Computed values

Fe3CrO6 (R32), transition: Néel / r²SCAN+U fit to orders, mean field / mean-field T_N from exchange constants fitted to magnetic orderings 803 K
Al1 O4 Ru1 (I4₁md, tetragonal), transition: Néel / r²SCAN fit to orders, mean field / mean-field T_N from exchange constants fitted to magnetic orderings 449 K
CuFeO2 (Pna21), transition: Néel / r²SCAN fit to orders / mean-field T_N from exchange constants fitted to magnetic orderings 1197 K / θCW (fit to energies of magnetic configurations) -1222 K / magnon band width W_mag (fit to spin configurations) 125 meV / spin-wave velocity vsw from exchange constants fitted to different magnetic orders 36.4 km/s
perovskite KVF3 (Pm-3m) / r²SCAN+U+rVV10 fit to orders, mean field / mean-field T_N from exchange constants fitted to magnetic orderings 152 K
LiCoF4 (Pnc2), transition: Néel / r²SCAN+U fit to orders, mean field / mean-field T_N from exchange constants fitted to magnetic orderings 192 K
half-Heusler LiMnAs, transition: Néel / r²SCAN fit to orders, mean field / mean-field T_N from exchange constants fitted to magnetic orderings 371 K
Cr1 Mn1 O4 Zn1 (C2/c, monoclinic), transition: Néel / r²SCAN fit to orders / mean-field T_N from exchange constants fitted to magnetic orderings 229 K / θCW (fit to energies of magnetic configurations) -197 K / magnon band width W_mag (fit to spin configurations) 38 meV / spin-wave velocity vsw from exchange constants fitted to different magnetic orders 9.3 km/s; vs experimental value: Cr1 Mn1 O4 Zn1 (spinel): Curie-Weiss temperature -278 K
Cl12 Fe3 Tl4 (I4/mmm, tetragonal) / r²SCAN+U+rVV10 fit to orders, mean field / mean-field T_N from exchange constants fitted to magnetic orderings 627 K
La2 Ni1 O5 Zn1 (Ima2, orthorhombic), transition: Néel / r²SCAN+U fit to orders, mean field / mean-field T_N from exchange constants fitted to magnetic orderings 414 K
BaMnBeAs2 (P4/nmm), transition: Néel / r²SCAN+rVV10 fit to orders, mean field / mean-field T_N from exchange constants fitted to magnetic orderings 1510 K
Cl6 Mn1 Tl2 (I4̄, tetragonal), transition: Néel / r²SCAN+U fit to orders, mean field / mean-field T_N from exchange constants fitted to magnetic orderings 60 K
Sr2Mn2O5 (Pbam) / r²SCAN+U+rVV10 fit to orders, mean field / mean-field T_N from exchange constants fitted to magnetic orderings 529 K
Al1 Li1 O6 V4 (C2/m, monoclinic), transition: Néel / r²SCAN+U fit to orders, mean field / mean-field T_N from exchange constants fitted to magnetic orderings 893 K
K1 Mn2 O4 (P2₁/m, monoclinic), transition: Néel / r²SCAN+U fit to orders, mean field / mean-field T_N from exchange constants fitted to magnetic orderings 187 K
FeCrO(PO4) (C2/c), transition: Néel / r²SCAN+U fit to orders, mean field / mean-field T_N from exchange constants fitted to magnetic orderings 148 K
FeSbO₄ (iron antimonate) (I4₁md, tetragonal), transition: Néel / r²SCAN+U fit to orders / mean-field T_N from exchange constants fitted to magnetic orderings 337 K / θCW (fit to energies of magnetic configurations) -495 K / magnon band width W_mag (fit to spin configurations) 37 meV / spin-wave velocity vsw from exchange constants fitted to different magnetic orders 10.7 km/s
Ba2 Mn1 O5 Sc1 (Pmc2₁, orthorhombic), transition: Néel / r²SCAN+U fit to orders / mean-field T_N from exchange constants fitted to magnetic orderings 283 K / θCW (fit to energies of magnetic configurations) 173 K / magnon band width W_mag (fit to spin configurations) 65 meV / spin-wave velocity vsw from exchange constants fitted to different magnetic orders 6.7 km/s
F7 Fe2 Rb1 (Pmc2₁, orthorhombic), transition: Néel / r²SCAN+U fit to orders, mean field / mean-field T_N from exchange constants fitted to magnetic orderings 440 K
Cr2 F12 K4 Sc1 (Fdd2, orthorhombic), transition: Néel / r²SCAN+U fit to orders / mean-field T_N from exchange constants fitted to magnetic orderings 115 K / θCW (fit to energies of magnetic configurations) 60 K / magnon band width W_mag (fit to spin configurations) 30 meV / spin-wave velocity vsw from exchange constants fitted to different magnetic orders 3.1 km/s
TlFeF6 (R-3), transition: Néel / r²SCAN+U fit to orders / mean-field T_N from exchange constants fitted to magnetic orderings 18 K / θCW (fit to energies of magnetic configurations) -44 K / magnon band width W_mag (fit to spin configurations) 3 meV / spin-wave velocity vsw from exchange constants fitted to different magnetic orders 2.0 km/s
Cl3 In1 Ni1 (Pm3̄m, cubic) / r²SCAN+U+rVV10 fit to orders, mean field / mean-field T_N from exchange constants fitted to magnetic orderings 530 K
Ba5 Mo2 O15 Tc2 (P3̄m1, trigonal), transition: Néel / r²SCAN+U fit to orders / mean-field T_N from exchange constants fitted to magnetic orderings 867 K / θCW (fit to energies of magnetic configurations) -1194 K / magnon band width W_mag (fit to spin configurations) 135 meV / spin-wave velocity vsw from exchange constants fitted to different magnetic orders 45.5 km/s
CsFeF4 (P4/mmm) / r²SCAN+U fit to orders, mean field / mean-field T_N from exchange constants fitted to magnetic orderings 406 K
RbMnBr3 (Pm-3m) / r²SCAN+U+rVV10 fit to orders, mean field / mean-field T_N from exchange constants fitted to magnetic orderings 119 K